Simulation summary

crystal & space group & functional & remark & highest-frequency Γ mode without LO–TO splitting [1/cm] \\
\hline
Ti3Co3PbSi2 & P-62m & MACE-MPA-0 (machine-learned potential) & without LO-TO splitting & 398 \\